Computed values

Compound; Symmetry; System; Method; Remark; Calculated band gap [eV]
MgZr3N; Pm-3m; -; MS-PBEl; -; 0.00
scandium gallium nitride (Sc2GaN3); I4/mmm; at 9 GPa; HSE; -; 1.43
ordered Sc0.25In0.25Al0.5N; P-4m2; at 10 GPa; HSE; -; 3.35
B3N2P; I-4m2; -1.6% uniaxial strain along [110]; GAM; -; 1.27
scheelite-type hafnium germanate; -; +1.2% biaxial strain in the (001) plane; DD-RSH-CAM+SOC; -; 7.51
CuC2N3 (copper(I) dicyanamide); Cmcm; -1% biaxial strain in the (001) plane; HSE06+D3; -; 3.82
magnesium nickel oxide (MgNiO2); I4_1/amd; +2% biaxial strain in the (001) plane; AM05+SOC; not the ground state; 0.00
Hf2PbGeO8; Cmmm; -; HSE; -; 2.51